Computed values

[RPA@r2SCAN] YCaSe2 (P4/mmm): ΔHf = -2.10 eV atom⁻¹
[SCAN+rVV10] AgPbInS3 (Cm): ΔHf = -0.50 eV atom⁻¹
[DFT (LDA)] ScYCTe (P6_3mc): ΔHf = -0.94 eV atom⁻¹
[RPA@r2SCAN] AlNbTi (P6_3/mmc): ΔHf = -0.34 eV atom⁻¹